Calculated properties

Calculations on gaseous PHF⁻ (singlet, anion of: fluorohydridophosphorus) with ωB97X-D3(BJ) yield a P Hirshfeld charge of -0.61 e, a H Hirshfeld charge of -0.10 e and a F Hirshfeld charge of -0.29 e. With DFT-PBEsol, we obtain for the band of the scissor of NH2 bonded to Si (3 modes per cell) at the reacting site before the step N-H* + Si(nPr)Cl3 → N-Si(nPr)Cl2* + HCl on β-Si3N4(0001) with 6.0 NH2 and 6.0 NH per nm² (1.5 nm² cell) (remark: not checked against measurements) an infrared intensity per cell for polarization perpendicular to the surface of 84 km/mol. With PBEsol on rescaled r²SCAN geometries, we obtain for B trapped at a vacancy of Al in CuAl2 (I4/mcm) (B next to 4 Al and 4 Cu, including the vacancy's formation, B taken from B2H6 with release of H2, removed Al referred to the pure element) (remark: not checked against measurements) a solution energy E_sol excluding zero-point energy of 2.12 eV and a dissolution energy with r2SCAN zero-point correction of 1.76 eV. With LDA on r²SCAN+rVV10 geometries, we obtain for a free-standing (10-10) film of 4 cation layers cut from α (corundum, R-3c) Al2O3 (indexed on a 4.8 × 4.8 × 13.0 Å cell, bare) (remark: not checked against measurements; the film left that phase as it relaxed, and what it became depends on the search) a surface excess energy per unit area relative to the parent crystal, averaged over both sides of 2.013 J/m2, an energy relative to the bulk α (corundum, R-3c) phase of 967.1 meV per cation and an abs. face-to-face vacuum-level offset of 0.00 eV.